## clean Ru(0001), reaction Ru(EtCp)2 → C14H17Ru* + H* (by C-H scission; Ru(EtCp)2 = bis(ethylcyclopentadienyl)ruthenium) at a full inhibitor layer of 1-hexyne (bound by BuCCH → C6H9* + ½ H2; 6.3 per nm²), less one molecule per cell,, 1.57 nm² cell
optB88-vdW//r²SCAN+rVV10 results
remark: not checked against measurements
E_TS − E(separated reactants): 2.09 eV
reaction barrier from the adsorbed state: 2.91 eV
increase in TS energy caused by the inhibitor, relative to the uninhibited surface, each at its best site: 3.77 eV
energy change of reaction from isolated reactants to adsorbed products: 1.89 eV

## amorphous SiO2 with 4.1 OH/nm², reaction O-[C3H9Si]* + MoOF4 → O-MoOF3* + [C3H9Si]F at a full inhibitor layer of (dimethylamino)trimethylsilane (bound by SiMe3(NMe2) + H* → SiC3H9* + C2H7N; 2.8 per nm²), less one molecule per cell,, 1.45 nm² cell
ωB97M-V//r²SCAN+rVV10 results
remark: not checked against measurements; one patch of a glass that a learned potential made; the slab has a lower form
E_TS − E(separated reactants): 0.71 eV
reaction barrier from the adsorbed state: 1.53 eV
energy change of reaction from isolated reactants to adsorbed products: -0.80 eV
ΔE_r for non-interacting reactants going to non-interacting products: -0.45 eV

## amorphous Si3N4 with 4.3 NH2 and 4.3 NH per nm², reaction N-H* + Ru(PhEt)(Et-chd) → N-Ru(Et-chd)(PhEt·H)* (Ru(PhEt)(Et-chd) = (1-ethyl-1,4-cyclohexadiene)(ethylbenzene)ruthenium), 1.16 nm² cell
r²SCAN+rVV10 results
remark: this method missed its lab check on barriers; a lower path may exist; crowded by its periodic images; its edge-sharing tetrahedra may be unusually reactive; one patch of a glass that a learned potential made; the reference surface relaxed to a lower form; the slab has a lower form
E_TS − E(separated reactants): 0.96 eV

## clean W(110), reaction [C4H3N]H* + MoCl5 → [C4H3N]MoCl4* + HCl at a full inhibitor layer of pyrrole (bound by pyrrole → C4H4N* + ½ H2; 4.7 per nm²), 1.48 nm² cell
r²SCAN+rVV10 results
remark: not checked against measurements; from a constrained structure, not a true saddle
E_TS − E(separated reactants): -1.16 eV

## amorphous Al2O3 with 7.2 OH/nm², reaction O-H* + Hf(NMe2)4 → O-Hf(NMe2)3* + HNMe2 (Hf(NMe2)4 = tetrakis(dimethylamido)hafnium) at a full inhibitor layer of acetic acid (bound by AcOH + OH* → C2H3O2* + H2O; 5.4 per nm²), less one molecule per cell,, 1.11 nm² cell
optB88-vdW//r²SCAN+rVV10 results
remark: not checked against measurements; from a constrained structure, not a true saddle; one patch of a glass that a learned potential made; the reference layer relaxed to a lower form; the slab has a lower form
E_TS − E(separated reactants): 1.04 eV
reaction barrier from the adsorbed state: 2.25 eV

## amorphous HfO2 with 6.7 OH per nm², reaction Hf(NO3)4 → Hf(NO3)3* + NO3*, 1.19 nm² cell
HSE06-D3(BJ)//r²SCAN+rVV10 results
remark: r2SCAN+rVV10 missed its lab check on barriers; a higher saddle may lie on the way; one patch of a glass that a learned potential made
E_TS − E(separated reactants): -2.28 eV